DFT results

At the DFT (r2SCAN) level, V5Ru2Ir in I4/mmm, No. 139 shows a V-site μ_spin magnitude (incl. SOC) of 0.68 μ_B, a Ru-site μ_spin magnitude (incl. SOC) of 0.19 μ_B and a net spin magnetic moment including spin–orbit interaction of 1.59 μB per formula unit.
At the DFT (r2SCAN) level, Ni3PtCu in C2/m, No. 12 shows a Ni-site μ_spin magnitude (incl. SOC) of 0.71 μ_B, a Pt-site μ_spin magnitude (incl. SOC) of 0.25 μ_B and a net spin magnetic moment including spin–orbit interaction of 2.19 μB per formula unit.
At the r2SCAN+rVV10 level, CoTaSe2 in P21/c, No. 14 shows a Co-site μ_spin magnitude (incl. SOC) of 1.17 μ_B.
At the r2SCAN+rVV10 level, CaPu2Te4 in I-42d, No. 122 shows a Pu-site μ_spin magnitude (incl. SOC) of 4.82 μ_B and a net spin magnetic moment including spin–orbit interaction of 9.72 μB per formula unit.
According to r2SCAN+rVV10, CsPbPdCl6 in C2 has a Pd-site μ_spin magnitude (incl. SOC) of 0.53 μ_B and a net spin magnetic moment including spin–orbit interaction of 1.00 μB per formula unit.
According to DFT (r2SCAN), Ta2NbFe3 in P4/mmm has a Ta-site μ_spin magnitude (incl. SOC) of 0.33 μ_B, a Nb-site μ_spin magnitude (incl. SOC) of 0.35 μ_B and a net spin magnetic moment including spin–orbit interaction of 3.08 μB per formula unit.
At the r2SCAN+U level, MnHfV2O6 in P1, No. 1 shows a Mn-site μ_spin magnitude (incl. SOC) of 4.15 μ_B, a V-site μ_spin magnitude (incl. SOC) of 1.51 μ_B and a net spin magnetic moment including spin–orbit interaction of 1.00 μB per formula unit.
According to r2SCAN+rVV10, AgMnIn2Te4 in Fmm2 has a Mn-site μ_spin magnitude (incl. SOC) of 4.34 μ_B and a net spin magnetic moment including spin–orbit interaction of 4.86 μB per formula unit.
According to r2SCAN+U, AgBiNiF6 in P-31c, No. 163 has a Ni-site μ_spin magnitude (incl. SOC) of 1.74 μ_B.
At the DFT (r2SCAN) level, FeIr2Ge4 in C2/m, No. 12 shows a Fe-site μ_spin magnitude (incl. SOC) of 2.30 μ_B.
At the DFT (r2SCAN) level, Li5OsO5 in C2/m, No. 12 shows an Os-site μ_spin magnitude (incl. SOC) of 1.18 μ_B.
According to DFT (r2SCAN), HfCrGe in Pnma has a Cr-site μ_spin magnitude (incl. SOC) of 2.82 μ_B.
At the r2SCAN+rVV10 level, LiBaNpTe3 in Cmcm, No. 63 shows a Np-site μ_spin magnitude (incl. SOC) of 3.70 μ_B.
According to r2SCAN+rVV10, CsPuBr2Cl6 in P-1, No. 2 has a Pu-site μ_spin magnitude (incl. SOC) of 2.94 μ_B and a net spin magnetic moment including spin–orbit interaction of 2.86 μB per formula unit.
At the r2SCAN+rVV10 level, Na3Ca2NpSe6 in C2/m, No. 12 shows a Np-site μ_spin magnitude (incl. SOC) of 2.41 μ_B.
According to r2SCAN+U, NiTeF6 in R-3, No. 148 has a Ni-site μ_spin magnitude (incl. SOC) of 1.75 μ_B.
According to r2SCAN+rVV10, PaSn2Se4 in Pbam has a Pa-site μ_spin magnitude (incl. SOC) of 0.88 μ_B.
At the DFT (r2SCAN) level, Ca2RuSnN in P4/mmm, No. 123 shows a Ru-site μ_spin magnitude (incl. SOC) of 0.30 μ_B.
According to DFT (r2SCAN), Co2Rh3Pt2 in Cmmm, No. 65 has a Co-site μ_spin magnitude (incl. SOC) of 2.26 μ_B and a Pt-site μ_spin magnitude (incl. SOC) of 0.33 μ_B.
According to DFT (r2SCAN), Ca2Co2Sn2C in C2/m, No. 12 has a Co-site μ_spin magnitude (incl. SOC) of 0.68 μ_B.
According to DFT (r2SCAN), Ac2MnScS6 in P21/c has a Mn-site μ_spin magnitude (incl. SOC) of 3.68 μ_B.
At the DFT (r2SCAN) level, Na3Cr3TaSe8 in R-3m, No. 166 shows a Cr-site μ_spin magnitude (incl. SOC) of 3.06 μ_B, a Ta-site μ_spin magnitude (incl. SOC) of 0.46 μ_B and a net spin magnetic moment including spin–orbit interaction of 9.97 μB per formula unit.
At the DFT (r2SCAN) level, Cu10Fe2Sb4S13 in I-42m, No. 121 shows a Fe-site μ_spin magnitude (incl. SOC) of 3.12 μ_B.
At the DFT (r2SCAN) level, K4NpPu3O12 in C2/m shows a Np-site μ_spin magnitude (incl. SOC) of 0.88 μ_B and a net spin magnetic moment including spin–orbit interaction of 8.53 μB per formula unit.